DFT results

beta-quartz silica (+1.5% uniaxial strain along [1-100]) was studied in non-SCC DFTB (tight binding), where its strain energy equals 1.137 meV/atom and its uniaxial stress σ (positive in tension) equals 1.895 GPa. Sc3NbN4 (space group Pm-3m) was studied in DFT (PBEsol), where its mass density equals 5.457 g/cc, its average nearest-neighbor distance equals 2.210 Å, its a-axis lattice constant equals 4.420 Å and its Nb-site bond length averaged over the 6 nearest neighbours equals 2.210 Å.